Computed values

methylated amorphous SiO2 (a model of SiOCH), with 2.8 Si-CH3 and 1.4 OH per nm², reaction C4H12NSi* + H2 → C4H13NSi + H* at a full inhibitor layer of bis(dimethylamino)dimethylsilane (bound by SiMe2(NMe2)2 + H* → SiC4H12N* + C2H7N; 0.7 per nm²), 1.45 nm² cell, gas at 10 Pa / transition-state theory on ωB97M-V//r2SCAN+rVV10 (remark: r2SCAN+rVV10 missed its lab check on layers' densities and losses; one patch of a glass that a learned potential made; the slab may have a lower form) / log10 of the net rate per site in s⁻¹ at 150 °C, for this reaction in the absence of competing ones -29.9 / log10 of the net rate per site in s⁻¹ at 250 °C, for this reaction in the absence of competing ones -23.8 / log10 of the net rate per site in s⁻¹ at 350 °C, for this reaction in the absence of competing ones -19.6 / log10 of the net rate per site in s⁻¹ at 450 °C, for this reaction in the absence of competing ones -16.6
a-Si$_3$N$_4$ with 4.3 NH$_2$/nm² and 4.3 NH/nm², reaction [C6H4N3]* + HfCp(NMe2)3 → NMe2* + [C6H4N3]Hf(C5H5)(NMe2)2 (HfCp(NMe2)3 = (cyclopentadienyl)tris(dimethylamido)hafnium) at a full inhibitor layer of benzotriazole (bound by benzotriazole + NH2* → C6H4N3* + NH3; 3.4 per nm²), surface cell area 1.16 nm² / rev-vdW-DF2//r2SCAN+rVV10 (remark: not checked against measurements; from a constrained structure, not a true saddle; its edge-sharing tetrahedra may be unusually reactive; one patch of a glass that a learned potential made; the slab has a lower form) / transition-state energy relative to the separated reactants 4.46 eV / ΔE‡ (from the adsorbed state) 5.14 eV
a-Al$_2$O$_3$ slab with 7.2 surface OH per nm², reaction benzaldehyde → benzaldehyde* (bound by its C and its O), surface cell area 1.11 nm² / ωB97M-V//r2SCAN+rVV10 (remark: r2SCAN+rVV10 missed its lab check on barriers; one patch of a glass that a learned potential made; the slab has a lower form) / ΔE‡ (from the adsorbed state) 0.98 eV / transition-state energy relative to the separated reactants -0.25 eV
TaN (P-6m2, hexagonal), WC-type phase, uniaxially strained normal to (10-10), no Poisson relaxation / r2SCAN / volume change at 1.2% tensile strain 1.2 % / volume change at 3% tensile strain 3.0 % / volume change at 6% tensile strain 6.0 % / volume change at 9% tensile strain 9.0 % / volume change at 12% tensile strain 12.0 % / volume change at 15% tensile strain 15.0 %
m-HfO$_2$, La substituting for Hf, charge +2, spin 3/2, about C1 symmetry, nucleus: O with 3 Hf at 2.13 to 2.28 Å and 1 O at 2.37 Å, with the most spin / HSE06 (remark: a lower, rearranged state exists) / isotropic part of the ¹⁷O hyperfine tensor -15.1 MHz / ¹⁷O anisotropic HFCC A$_{aniso}$ (A∥ = A$_{iso}$ + 2A_aniso) -40.3 MHz / ¹⁷O NQCC -14.1 MHz / nuclear quadrupole coupling asymmetry η 0.18 / net unpaired spin inside the atomic Voronoi polyhedron 0.809 electrons / s contribution to the site's PAW-sphere spin magnetisation 0.012 electrons
[Sn(HO$_2$)(OH)$_3$(H$_2$O)$_2$](aq) + H$_2$O$_2$(aq) = [Sn(HO$_2$)$_2$(OH)$_2$(H$_2$O)$_2$](aq) + H$_2$O, ligand, in any protonation state: peroxide / r2SCAN-D4/SMD//B3LYP-D4 with 12 explicit outer waters (remark: not checked against measurements, and ωB97M-V/SMD's mean absolute error on binding constants is 1.8 log units) / log K value for the reaction at 25 °C -1.8
gas-phase ion-pair formation e⁻ + GeMe2Br → GeMeBr⁺ + CH3⁻ + e⁻ / ωB97M-V//ωB97X-D3(BJ) (remark: not checked against measurements) / thermodynamic threshold energy at 0 K 10.28 eV
CHCHCHC on the (211) surface of rhodium / RPBE//rev-vdW-DF2 (remark: the same calculation in rev-vdW-DF2 missed its lab check) / formation energy relative to CH$_4$(g) and H$_2$(g) 4.85 eV